Computed values

Sc2V2O7 [C2/m], S substituting for O (2-fold site), 14.3% S by HSE06 (remark: doubtful) => theoretical largest energy gap near the Fermi level 1.239 eV
C2 Hf1 N2 Ti3 [R-3m], N-site O (ON), 1 out of 8 by HISS => D(E) averaged from about 0.4 eV below to about 0.4 eV above E_F 0.253 states/eV per atom
Ag1 Cu2 Mg1 (100) surface [I-4m2], film thickness 3.8 Å by MACE-MPA-0 (machine-learned potential) => surface energy per unit area 0.89 J/m²
Si1 Te1 [Cmc2_1], Te-site S (STe), dopant: S, 8.33% by HSE06+D3 => theoretical largest energy gap near the Fermi level 1.085 eV, theoretical gap between the highest occupied and lowest unoccupied levels 1.085 eV [experiment: undoped Si1 Te1 (amorphous): optical gap 1.24 eV (mobility edge to mobility edge transition, pump-probe reflectivity)]
As1 Rh1 (100) surface [Pnma], film thickness 11.2 Å by LDA => D(E) averaged from about 0.2 eV below to about 0.2 eV above E_F 0.655 states/eV per atom
Cu2 Pt1 Rh1 (11-20) surface [R3m], film thickness 8.0 Å by HSE06 (remark: doubtful) => D(E) averaged from about 0.2 eV below to about 0.2 eV above E_F 0.601 states/eV per atom
Au1 Ga1 Mg2 Sr1 [I4mm] by optB88-vdW => D(E) averaged from about 0.4 eV below to about 0.4 eV above E_F 0.587 states/eV per atom
CdZn3S3Se [Pma2], Al substituting for Cd, 1 in 4 by PBEsol (remark: doubtful) => substitution energy 0.38 eV
Al2 Ga1 Ru3 (010) surface [Cmmm], film thickness 19.0 Å by r2SCAN => D(E) averaged from about 0.2 eV below to about 0.2 eV above E_F 0.869 states/eV per atom
lithium niobate-type MgTiO3, Ti-site Cd (CdTi), 1 out of 8 by GW (G₀W₀@HSE06) => theoretical largest energy gap near the Fermi level 3.427 eV, theoretical gap between the highest occupied and lowest unoccupied levels 2.295 eV [experiment: undoped MgTiO3 (geikielite, R-3): band gap 3.7 eV]
HgZnS2 [Pmc21] by Stillinger-Weber (force field) (remark: without LO-TO splitting) => highest Γ-point phonon frequency 444 1/cm
NiSe2 [I41/amd], (110) surface, 9.7 Å film by MACE-MPA-0 (machine-learned potential) => surface energy per unit area 0.35 J/m²
Be1 Te2 Zn1 (010) surface [Pmc2_1], film thickness 7.1 Å by PET-MAD-S 1.6 (machine-learned potential) => surface energy per unit area 0.36 J/m²
Ga4Al2P3Sb3 [Pm], neutral P vacancy (site 1 of 3), 24-atom cell by r2SCAN => theoretical gap between the highest occupied and lowest unoccupied levels 0.000 eV
Al1 O3 Y1, thin film exposing the (010) face, thickness ≈ 11 Å, indices referred to the ordered cell, S substituted for the outermost O by HISS => theoretical direct band gap 3.616 eV
Ga5 Ir1 Zr3 [P31m], neutral Ga-site vacancy (VGa) (12-fold site), supercell of 27 atoms by r2SCAN => average outward displacement of the defect's nearest neighbors -0.045 Å, maximum change in position of a host atom 0.178 Å